Formula & Space group & Theory & Result \\
\hline
HfZr5B3N2 & Cm, No. 8 & r2SCAN meta-GGA & average distance from Zr to its 5 nearest neighbors 2.372 Å; average distance from Hf to its 5 nearest neighbors 2.342 Å \\
KLaZr2O6 & C2/m, No. 12 & r2SCAN meta-GGA & average distance from Zr to its 5 nearest neighbors 2.057 Å \\